Relaxed structures from a DFT study of the aqueous cleavage of the Ge-O bond of GeCl(OH)2-OGeH3 (a cluster model of GeO2) by H3PO4; 3 further explicit waters

They can include metastable forms and fragments. Learned potentials proposed many of the starting structures.

The products' complex (1 Cl, 2 Ge, 14 H, 10 O and 1 P atoms, singlet), relaxed in B3LYP-D4 in a continuum of water:
28
pbc="F F F"
O -2.147 0.557 -1.336
Ge -0.824 1.683 -1.203
O -1.434 3.154 -0.469
Cl 0.068 2.078 -3.132
O -1.391 -1.925 -1.543
Ge 0.19 -2.288 -2.391
O -0.48 0.147 1.848
P 0.785 0.63 1.231
O 1.964 -0.386 1.246
O 0.584 1.04 -0.284
O 1.429 1.876 1.934
O 1.423 -2.879 1.135
O 0.41 4.208 1.254
O -1.232 -2.358 1.148
H -1.843 -0.401 -1.468
H -0.761 3.597 0.108
H -0.145 -2.08 -3.872
H 1.251 -1.3 -1.887
H 0.558 -3.743 -2.06
H 1.74 -1.391 1.17
H 0.433 -2.88 1.135
H 1.035 2.774 1.705
H 0.01 4.707 1.985
H 1.684 -3.278 0.29
H 1.07 4.805 0.864
H -1.366 -2.166 -0.584
H -1.078 -1.437 1.48
H -1.933 -2.743 1.696

An intermediate (1 Cl, 2 Ge, 14 H, 10 O and 1 P atoms, singlet), relaxed in B3LYP-D4 in a continuum of water:
28
pbc="F F F"
O 1.156 0.274 -2.13
Ge -0.173 -0.691 -1.394
O -1.835 -0.749 -2.08
Cl 0.456 -2.61 -2.596
O 0.102 -1.444 0.206
Ge 1.436 -2.597 0.736
O -0.56 2.706 1.331
P -1.199 1.396 0.836
O -0.88 0.241 1.844
O -0.702 0.98 -0.543
O -2.719 1.697 0.834
O -3.991 0.033 -0.598
O 1.914 2.69 1.645
O 2.968 0.986 -0.133
H 1.654 -0.265 -2.766
H -1.948 -1.531 -2.645
H 0.954 -4.019 0.43
H 2.706 -2.204 -0.029
H 1.524 -2.305 2.239
H 0.49 2.693 1.478
H -0.465 -0.545 1.341
H 2.144 2.366 2.53
H -3.289 1.018 0.288
H -4.318 -0.722 -0.084
H -3.256 -0.326 -1.159
H 2.312 2.035 1.003
H 2.332 0.766 -0.853
H 3.185 0.13 0.269
